Calculations on TiZn2Ag4GeS8 in C2, #5 with SevenNet-0 (machine-learned potential) yield a formation energy of -0.53 eV per atom. Calculations on MgIn2SnN4 (magnesium indium tin nitride) in Pmm2, #25 with WC yield a formation energy of -0.24 eV per atom. With MS0, we obtain for Co2PtGeSi2 in P4/mmm (on the lattice of Co2NiGeSi2) a calculated band gap of 0.00 eV. With DFT (r2SCAN), we obtain for CuSi (copper silicide) in P63/mmc, #194 a mean Fermi velocity of 8.211 10⁵ m/s and an energy relative to the Immm structure of 372.3 meV/atom.